First-principles data

Compound; Case; Method; Remark; BE(Mo 3d5/2) relative to the Fermi edge with single-line experimental calibration [eV]; Mo 3d5/2 CLS relative to the substrate component [eV]
uncovered (110) face of molybdenum; "surface Mo atom (bonded to 10 Mo, and to N and C of the adsorbate; level with the adsorbate-free surface's top heavy atom; one of 2 alike) beside intact adsorbed 1,3-dimethylimidazol-2-ylidene, adsorbate coverage of 0.89 per nm²"; RPBE ΔSCF on r2SCAN+rVV10 geometries; its lab check passed, but had no case like this; 227.95; 0.06